Computed values

Na2O4ScTi (P2/m), ε_biax = +1.6% in the (001) plane; r2SCAN meta-GGA; density of states within about 0.2 eV of the Fermi level 0.243 states/eV per atom; spin polarisation near the Fermi level 99.85 %; largest spin moment on one atom 0.830 μB; mean in-plane stress, positive in tension 4.506 GPa
TaTiW4 (C2/m); DFT (PBEsol); density of states within about 0.2 eV of the Fermi level 0.659 states/eV per atom
Mn2HgGa (P4/mmm); WC; density of states within about 0.2 eV of the Fermi level 0.611 states/eV per atom; mean Fermi velocity 3.676 10⁵ m/s; spin polarisation near the Fermi level -25.62 %; largest spin moment on one atom 2.810 μB
LaSc2Si4 (Immm), (001) biaxial strain, ε∥ = -1.5%, ε⊥ = 0; DFT (PBEsol); density of states within about 0.2 eV of the Fermi level 0.424 states/eV per atom; energy relative to the unstrained cell 7.081 meV/atom; mean in-plane stress, positive in tension -4.032 GPa